amorphous InZnO_x (In/Zn = 5/1), In atom (bonded to 4 O; 3.47 Å from the defect) at interstitial H (charge -1; as H on metal; nearest metals Zn at 1.6 Å, In at 1.9 Å, In at 2.9 Å, Zn at 3.1 Å and In at 3.5 Å) / LAK on r2SCAN geometries (remark: such values missed their lab check, which had only other elements; a learned potential made the glass; usually not the lowest form at this charge; the sign means little, as η is near 1) / ¹¹⁵In C_Q 321 MHz
amorphous InGaZnO4 of low density (5.53 g/cm³), In atom (bonded to 4 O at 2.03 to 2.10 Å), defect-free, quenched sample 6 / LAK on r2SCAN geometries (remark: such values missed their lab check, which had only other elements; a learned potential made the glass; the sign means little, as η is near 1) / ¹¹⁵In C_Q -126 MHz
amorphous In-Zn oxide (In:Zn = 1:3), In atom (bonded to 5 O; 3.14 Å from the defect) at an O vacancy holding one H (charge +1; as H on metal; the missing O was bonded to 1 In and 3 Zn; nearest metals In at 1.9 Å, Zn at 2.0 Å, Zn at 2.0 Å, Zn at 2.3 Å and Zn at 3.4 Å) / r2SCAN (remark: such values missed their lab check, which had only other elements; a learned potential made the glass; includes a lasting rearrangement of the glass) / ¹¹⁵In C_Q 297 MHz / quadrupolar asymmetry parameter η_Q 0.13
amorphous InGaO_x (In/Ga = 3/1), In atom (bonded to 6 O; 3.95 Å from the defect) at an O vacancy holding one H (charge -1; as H on metal; the missing O was bonded to 1 In and 2 Ga; nearest metals Ga at 1.8 Å, In at 2.0 Å, Ga at 2.7 Å, Ga at 3.0 Å and Ga at 3.5 Å) / r2SCAN (remark: such values missed their lab check, which had only other elements; a learned potential made the glass; it may ionize in a larger cell; metals trap two of the electrons, and in HSE06 such forms are almost never as stable as charge +1) / ¹¹⁵In C_Q -194 MHz / quadrupolar asymmetry parameter η_Q 0.55
In-Ga-Zn oxide (amorphous, 4:1:1 metal atomic ratio), In atom (bonded to 6 O; 2.90 Å from the defect) at an O vacancy holding one H (charge -1; as H on metal; the missing O was bonded to 2 In and 1 Ga; nearest metals In at 1.7 Å, In at 1.8 Å, In at 2.1 Å, In at 3.0 Å and In at 3.6 Å) / HSE06 on r2SCAN geometries (remark: such values missed their lab check, which had only other elements; a learned potential made the glass; it may ionize in a larger cell; metals trap two of the electrons, and in HSE06 such forms are almost never as stable as charge +1; the sign means little, as η is near 1) / ¹¹⁵In C_Q 145 MHz
In-Ga-Zn oxide (amorphous, 3:1:1 metal atomic ratio), In atom (bonded to 6 O; 3.27 Å from the defect) at interstitial H (charge -1; as a hydroxyl; nearest metals In at 2.7 Å, In at 2.7 Å, In at 3.0 Å, In at 3.3 Å and In at 3.5 Å) / HSE06 on r2SCAN geometries (remark: such values missed their lab check, which had only other elements; a learned potential made the glass; it may ionize in a larger cell; metals trap two of the electrons, and in HSE06 such forms are almost never as stable as charge +1) / ¹¹⁵In C_Q 209 MHz
amorphous-phase In2O3, In atom (bonded to 6 O; 3.48 Å from the defect) at an O vacancy holding one H (charge +1; as H on metal; the missing O was bonded to 3 In; nearest metals In at 2.1 Å, In at 2.3 Å, In at 3.1 Å, In at 3.7 Å and In at 3.9 Å) / LAK on r2SCAN geometries (remark: such values missed their lab check, which had only other elements; a learned potential made the glass; includes a lasting rearrangement of the glass) / ¹¹⁵In C_Q -146 MHz
amorphous InGaO_x (In/Ga = 1/1), In atom (bonded to 5 O at 2.02 to 2.42 Å), melt-quench model no. 1, without defects / LAK on r2SCAN geometries (remark: such values missed their lab check, which had only other elements; a learned potential made the glass) / ¹¹⁵In C_Q 304 MHz